Simulation summary

monoclinic Hf0.5Zr0.5O2, space group P21/c, doped with zinc (3.12% of cation sites) and containing 1.56% compensating oxygen vacancies, -2% biaxial strain relative to the polar phase's (111) plane, lowest-energy orientation for this phase, one Zr16Hf15ZnO63 SQS cell
functional: r2SCAN meta-GGA
remark: not checked against measurements; the monoclinic phase is strongly distorted
mean static permittivity (at fixed strain): 22.0
static permittivity normal to the film (at fixed strain, with its long axis at about 55° to the film's normal, its twofold axis at about 55° to the film's normal and the normal within its acute angle): 20.7
mean optical permittivity: 4.67
lowest principal static permittivity (at fixed strain): 16.2
middle principal static permittivity (at fixed strain): 21.4
highest principal static permittivity (at fixed strain): 28.3

monoclinic Hf0.5Zr0.5O2, space group P21/c, doped with scandium (6.25% of cation sites) and containing 1.56% compensating oxygen vacancies, +3% biaxial strain relative to the polar phase's (001) plane, lowest-energy orientation for this phase, one Hf15Zr15Sc2O63 SQS cell
functional: DFT-LDA
remark: not checked against measurements
mean static permittivity (at fixed strain): 18.5
static permittivity normal to the film (at fixed strain, with its long axis in the film's plane and its twofold axis in the film's plane): 20.3
mean optical permittivity: 5.07
lowest principal static permittivity (at fixed strain): 16.0
middle principal static permittivity (at fixed strain): 19.2
highest principal static permittivity (at fixed strain): 20.3